With r²SCAN, we obtain for In replacing Si (InSi) in monoclinic Cu2S3Si (1/6 substitution) a substitutional energy of 0.25 eV. With rVV10, we obtain for a two-dimensional (2D) nanosheet of Br4CrLi (P2/m) (2 layers thick) a direction-averaged hole mass mh (harmonic mean) of 0.933 m₀ and a maximum spin magnetic moment on a single atom of 2.877 Bohr magnetons. Calculations on a neutral Bi-on-Sc antisite in ScBi3S6 (P21/m) (40-atom cell) with HSE06 yield a theoretical largest gap near EF of 1.604 eV and a theoretical gap between the highest occupied and lowest unoccupied levels of 1.604 eV. With r2SCAN+D3(BJ), we obtain for ordered PtS0.2Se1.6Te0.2 (P3m1) a D(E) averaged from about 0.4 eV below to about 0.4 eV above EF of 0.249 states/eV per atom. Calculations on Ga replacing Si (GaSi) in Rh2Si (Pnma) (1/8 substitution) with r2SCAN+SOC (remark: doubtful: it includes the strain energy of another functional's geometry) yield a substitutional energy of 0.84 eV. Calculations on a neutral P monovacancy (VP) (site 3 of 3) in AlGa5P3Sb3 (Pmm2) (24-site supercell) with r²SCAN yield an average outward displacement of the defect's nearest neighbors of -0.076 angstrom and a maximum atomic displacement in the host lattice of 0.936 angstrom. Calculations on NiPd3Se8 (C2/m) with rVV10 yield a D(E) averaged from about 0.4 eV below to about 0.4 eV above EF of 0.462 states/eV per atom, a GH of 24.66 GPa, an E_Hill of 65.35 GPa and an isotropic Poisson ratio (VRH) of 0.325. With PBEsol0, we obtain for ordered Mg0.5Zn0.25Cd0.25Te0.25Se0.75 (Cm) a theoretical electronic band gap of 2.49 eV.